rev-vdW-DF2 run on O2 on Rh(211) precovered with C5HF6O2 (hfac) at 1.7 per nm², 1.78 nm² cell, hfac: hexafluoroacetylacetonate (remark: the layer has a lower arrangement that the search missed; the search may have missed a lower arrangement of the layer) finished: nearest-neighbour O_ads–Rh_surf distance = 1.92 angstrom, O–O bond length in the adsorbate = 1.37 angstrom